| formula | case | theory | remark | minimum bond distance r_min(O–Al) [Å] | O-Al bond length (max) [Å] | length of the O-Mg bond to the adsorbed species [Å] |
|---|---|---|---|---|---|---|
| surface-hydroxylated (0001) α-Al2O3 (areal density of bridging OH = 15.3 nm⁻²) | surface O atom (bonded to 2 Al, and to Mg of the adsorbate; level with the adsorbate-free surface's top heavy atom) beside the adsorbed product of the step O-H* + MgCp2 → O-Mg(C5H5)* + CpH, coverage 0.73 per nm² | r2SCAN+rVV10 | the product may have lower forms | 1.75 | 1.82 | 1.88 |